* MgGeAsP (I212121): PET-OMAD-S (machine-learned potential) volume 23.2 Å³/atom